Computed values

PBEsol on rescaled r2SCAN geometries predicts that P trapped at a vacancy of Al in OsAl in Pm-3m (remark: not checked against measurements; the lone vacancy reconstructs, with one Os atom moved from its own site to a site of Al) has a log₁₀(N_vac/N_host) for a trapped P fraction of 0.5 at T = 100 °C of -89.8, a log₁₀(N_vac/N_host) for a trapped P fraction of 0.5 at T = 400 °C of -49.7 and a log₁₀(N_vac/N_host) for a trapped P fraction of 0.5 at T = 800 °C of -31.1.

PBEsol on rescaled r2SCAN geometries gives phosphorus trapped by the gold vacancy in AuAl2 intermetallic in Fm-3m (remark: not checked against measurements; the lowest interstitial has a host atom off its site, which may take a high barrier to reach; in the undisturbed crystal it would dissolve less, bind to vacancies more strongly and perhaps move faster) a log₁₀(N_vac/N_host) for a trapped P fraction of 0.5 at T = 100 °C of -44.9, a log₁₀(N_vac/N_host) for a trapped P fraction of 0.5 at T = 400 °C of -24.7 and a log₁₀(N_vac/N_host) for a trapped P fraction of 0.5 at T = 800 °C of -15.4.